First-principles data

Compound & Case & Theory & Remark & Harmonic vibrational frequency [cm^-1] & Anharmonicity-corrected wavenumber (Morse model) [cm^-1] & Harmonic freq. (deuterated, H → D) [cm^-1] \\
\hline
a-SiO₂ terminated by OH at an areal density of 4.1 nm⁻² & band of the symmetric C-H stretch of CH2 bonded to C and Si (one mode per cell) at the reacting site after the step O-H* + O-Si(nPr)Cl2* → (O)2Si(nPr)Cl* + HCl (earlier: Si(nPr)Cl3 binds at O-H and loses Cl as HCl), lateral cell size 1.5 nm² & r²SCAN+rVV10 & such values missed their lab check in r2SCAN+rVV10; one small patch, and a learned potential made the glass; the product may have lower forms & 3000 & 2870 & 2181 \\